First-principles data

Task: estimate the r2SCAN result for an O atom (bonded to 1 In, 1 Ga and 1 Zn at 1.79 to 2.05 Å) in amorphous In-Ga-Zn oxide (In:Ga:Zn = 2:1:1) (defect-free, quenched sample 2) (remark: such values missed their lab check; a learned potential made the glass).
Answer: quadrupole coupling C_Q of ¹⁷O 5.42 MHz and field-gradient asymmetry η 0.74

Q: What does LAK on r2SCAN geometries give for an O atom (bonded to 1 Ga and 2 Zn; 3.66 Å from the defect) at an O vacancy (charge +2; the missing O was bonded to 1 In, 1 Ga and 2 Zn; nearest metals Ga at 1.9 Å, In at 2.1 Å, Zn at 2.5 Å, Zn at 2.5 Å and In at 3.7 Å) in a-InGaZnO4 cooled at a rate of 3 × 10¹² K/s (remark: such values missed their lab check; a learned potential made the glass)?
A: The quadrupole coupling C_Q of ¹⁷O is 4.96 MHz.

Task: estimate the LAK on r2SCAN geometries result for an O atom (bonded to 2 In and 1 Ga at 1.85 to 2.05 Å) in a-InGaZnO (In:Ga:Zn = 4:1:1) (quenched sample no. 2, free of defects) (remark: such values missed their lab check; a learned potential made the glass).
Answer: quadrupole coupling C_Q of ¹⁷O 4.03 MHz

Q: What does r2SCAN with semicore states give for an O atom (bonded to 1 In, 1 Ga and 2 Zn at 1.95 to 2.13 Å) in a-InGaZnO (In:Ga:Zn = 3:1:1) (quenched sample no. 2, free of defects) (remark: such values missed their lab check; a learned potential made the glass)?
A: The quadrupole coupling C_Q of ¹⁷O is 3.19 MHz.

Q: What does LAK on r2SCAN geometries give for an O atom (bonded to 4 In at 2.10 to 2.26 Å) (the higher in coupling of 2 such) in a-InGaZnO (In:Ga:Zn = 10:1:1) (quenched sample no. 3, free of defects) (remark: such values missed their lab check; a learned potential made the glass)?
A: The quadrupole coupling C_Q of ¹⁷O is 2.00 MHz.

Q: What does LAK on r2SCAN geometries give for an O atom (bonded to 1 In and 3 Zn; 3.43 Å from the defect) at interstitial H (charge -1; as a hydroxyl; nearest metals Zn at 2.0 Å, Zn at 2.2 Å, Zn at 2.6 Å, In at 2.6 Å and Zn at 2.7 Å) in a-InZnO (In:Zn = 1:3) (remark: such values missed their lab check; a learned potential made the glass; it may ionize in a larger cell; metals trap two of the electrons, and in HSE06 such forms are almost never as stable as charge +1)?
A: The quadrupole coupling C_Q of ¹⁷O is -2.16 MHz.

Q: What does HSE06 on r2SCAN geometries give for an O atom (bonded to 4 In; 3.51 Å from the defect) at interstitial H (charge -1; as a hydroxyl; nearest metals In at 2.6 Å, Ga at 2.6 Å, In at 2.8 Å, In at 2.8 Å and In at 3.1 Å) in amorphous In-Ga oxide (In:Ga = 3:1) (remark: such values missed their lab check; a learned potential made the glass; it may ionize in a larger cell; metals trap two of the electrons, and in HSE06 such forms are almost never as stable as charge +1; includes a lasting rearrangement of the glass)?
A: The quadrupole coupling C_Q of ¹⁷O is 1.92 MHz.

Q: What does HSE06 on r2SCAN geometries give for an O atom (bonded to 3 Ga; 3.94 Å from the defect) at an O vacancy holding two H (charge 0; as two H on metals; the missing O was bonded to 1 In and 3 Ga; nearest metals Ga at 2.1 Å, Ga at 2.1 Å, In at 2.3 Å, Ga at 2.8 Å and In at 3.5 Å) in a-InGaO (In:Ga = 1:5) (remark: such values missed their lab check; a learned potential made the glass)?
A: The quadrupole coupling C_Q of ¹⁷O is 5.65 MHz.

Task: estimate the LAK on r2SCAN geometries result for an O atom (bonded to 5 In; 3.91 Å from the defect) at an O vacancy (charge +2; the missing O was bonded to 3 In; nearest metals In at 2.0 Å, In at 2.3 Å, In at 2.7 Å, In at 3.2 Å and In at 3.3 Å) in a-InZnO (In:Zn = 5:1) (remark: such values missed their lab check; a learned potential made the glass).
Answer: quadrupole coupling C_Q of ¹⁷O 2.60 MHz

Task: estimate the r2SCAN result for an O atom (bonded to 4 In at 2.09 to 2.31 Å) (the lower in coupling of 2 such) in In2O3 in the amorphous state (quenched sample no. 3, free of defects) (remark: such values missed their lab check; a learned potential made the glass; the sign means little, as η is near 1).
Answer: quadrupole coupling C_Q of ¹⁷O -3.82 MHz and field-gradient asymmetry η 0.92

Task: estimate the LAK on r2SCAN geometries result for an O atom (bonded to 1 In and 3 Zn; to 3 Zn without the defect; 2.53 Å from the defect) at interstitial H (charge -1; as H on metal; nearest metals Zn at 1.6 Å, Zn at 1.9 Å, Zn at 2.6 Å, Zn at 2.8 Å and Zn at 2.9 Å) in a-InGaZnO (In:Ga:Zn = 1:1:4) (remark: such values missed their lab check; a learned potential made the glass; usually not the lowest form at this charge; includes a lasting rearrangement of the glass).
Answer: quadrupole coupling C_Q of ¹⁷O -2.89 MHz

Task: estimate the HSE06 on r2SCAN geometries result for an O atom (bonded to 3 Ga; 3.70 Å from the defect) at interstitial H (charge +1; as a hydroxyl; nearest metals Zn at 2.4 Å, In at 2.5 Å, In at 2.7 Å, Ga at 3.0 Å and In at 3.0 Å) in a-InGaZnO (In:Ga:Zn = 3:1:2) (remark: such values missed their lab check; a learned potential made the glass).
Answer: quadrupole coupling C_Q of ¹⁷O 6.33 MHz

Task: estimate the r2SCAN with semicore states result for an O atom (bonded to 1 In, 2 Ga and 1 Zn at 1.85 to 2.35 Å) in amorphous In-Ga-Zn oxide (In:Ga:Zn = 2:2:1) (defect-free, quenched sample 1) (remark: such values missed their lab check; a learned potential made the glass).
Answer: quadrupole coupling C_Q of ¹⁷O 2.42 MHz

Task: estimate the HSE06 on r2SCAN geometries result for an O atom (bonded to 1 In and 3 Zn at 1.91 to 2.34 Å) in a-InGaZnO (In:Ga:Zn = 2:1:3) (quenched sample no. 1, free of defects) (remark: such values missed their lab check; a learned potential made the glass).
Answer: quadrupole coupling C_Q of ¹⁷O -2.48 MHz

Q: What does HSE06 on r2SCAN geometries give for an O atom (bonded to 1 In and 3 Zn; 2.82 Å from the defect) at interstitial H (charge -1; as a hydroxyl; nearest metals Zn at 2.4 Å, Zn at 2.4 Å, Zn at 2.6 Å, Ga at 2.7 Å and Ga at 2.8 Å) in a-InGaZnO (In:Ga:Zn = 1:3:6) (remark: such values missed their lab check; a learned potential made the glass; metals trap two of the electrons, and in HSE06 such forms are almost never as stable as charge +1; includes a lasting rearrangement of the glass)?
A: The quadrupole coupling C_Q of ¹⁷O is -3.71 MHz.

Task: estimate the HSE06 on r2SCAN geometries result for an O atom (bonded to 2 Ga and 1 Zn; 3.24 Å from the defect) at an O vacancy holding one H (charge +1; as H on metal; the missing O was bonded to 1 In, 1 Ga and 1 Zn; nearest metals Zn at 1.8 Å, In at 2.2 Å, Ga at 2.7 Å, Zn at 3.3 Å and Zn at 3.7 Å) in a-InGaZnO (In:Ga:Zn = 1:3:2) (remark: such values missed their lab check; a learned potential made the glass).
Answer: quadrupole coupling C_Q of ¹⁷O 5.00 MHz

Task: estimate the r2SCAN result for an O atom (bonded to 2 Ga and 1 Zn; 3.58 Å from the defect) at an O vacancy (charge +2; the missing O was bonded to 1 Ga and 2 Zn; nearest metals Ga at 2.3 Å, Zn at 2.9 Å, Ga at 2.9 Å, Zn at 2.9 Å and Ga at 3.3 Å) in a-GaZnO (Ga:Zn = 5:1) (remark: such values missed their lab check; a learned potential made the glass).
Answer: quadrupole coupling C_Q of ¹⁷O 5.23 MHz and field-gradient asymmetry η 0.84

Q: What does LAK on r2SCAN geometries give for an O atom (bonded to 1 Ga and 3 Zn; 2.39 Å from the defect) at an O vacancy (charge +2; the missing O was bonded to 2 Ga and 1 Zn; nearest metals Ga at 1.9 Å, Ga at 2.0 Å, Zn at 2.2 Å, Zn at 3.1 Å and Ga at 3.2 Å) in a-GaZnO (Ga:Zn = 1:1) (remark: such values missed their lab check; a learned potential made the glass)?
A: The quadrupole coupling C_Q of ¹⁷O is -3.26 MHz.

Q: What does HSE06 on r2SCAN geometries give for an O atom (bonded to 1 In, 1 Ga and 1 Zn; 3.19 Å from the defect) at an O vacancy (charge +2; the missing O was bonded to 1 In and 2 Ga; nearest metals In at 2.2 Å, Ga at 3.0 Å, Ga at 3.0 Å, Zn at 3.1 Å and Ga at 3.4 Å) in a-InGaZnO (In:Ga:Zn = 1:1:2) (remark: such values missed their lab check; a learned potential made the glass)?
A: The quadrupole coupling C_Q of ¹⁷O is 6.06 MHz.

Task: estimate the r2SCAN result for an O atom (bonded to 2 Ga and 2 Zn; 3.30 Å from the defect) at interstitial H (charge -1; as H on metal; nearest metals Zn at 1.6 Å, Zn at 1.7 Å, Zn at 2.9 Å, Ga at 3.0 Å and Zn at 3.2 Å) in a-GaZnO (Ga:Zn = 1:2) (remark: such values missed their lab check; a learned potential made the glass; usually not the lowest form at this charge).
Answer: quadrupole coupling C_Q of ¹⁷O 4.74 MHz and field-gradient asymmetry η 0.65

Task: estimate the LAK on r2SCAN geometries result for an O atom (bonded to 1 In, 1 Ga and 2 Zn at 1.93 to 2.21 Å) in a-InGaZnO (In:Ga:Zn = 5:1:3) (quenched sample no. 3, free of defects) (remark: such values missed their lab check; a learned potential made the glass).
Answer: quadrupole coupling C_Q of ¹⁷O 1.84 MHz

Task: estimate the LAK on r2SCAN geometries result for an O atom (bonded to 1 In, 1 Ga and 1 Zn; 2.98 Å from the defect) at an O vacancy holding one H (charge +1; as H on metal; the missing O was bonded to 1 In, 1 Ga and 2 Zn; nearest metals Zn at 2.0 Å, Zn at 2.0 Å, Ga at 2.2 Å, In at 2.9 Å and Zn at 3.1 Å) in a-InGaZnO (In:Ga:Zn = 2:1:2) (remark: such values missed their lab check; a learned potential made the glass; includes a lasting rearrangement of the glass).
Answer: quadrupole coupling C_Q of ¹⁷O 4.67 MHz

Task: estimate the r2SCAN result for an O atom (bonded to 1 Ga and 2 Zn at 1.78 to 1.97 Å) in a-InGaZnO (In:Ga:Zn = 4:2:3) (quenched sample no. 5, free of defects) (remark: such values missed their lab check; a learned potential made the glass; the sign means little, as η is near 1).
Answer: quadrupole coupling C_Q of ¹⁷O 3.90 MHz and field-gradient asymmetry η 0.94

Q: What does r2SCAN give for an O atom (bonded to 3 Ga; 3.65 Å from the defect) at interstitial H (charge +1; as a hydroxyl; nearest metals Ga at 2.3 Å, Ga at 2.6 Å, Ga at 2.7 Å, Ga at 2.8 Å and Ga at 2.9 Å) in amorphous Ga2O3 (remark: such values missed their lab check; a learned potential made the glass; includes a lasting rearrangement of the glass)?
A: The quadrupole coupling C_Q of ¹⁷O is 5.42 MHz and the field-gradient asymmetry η is 0.69.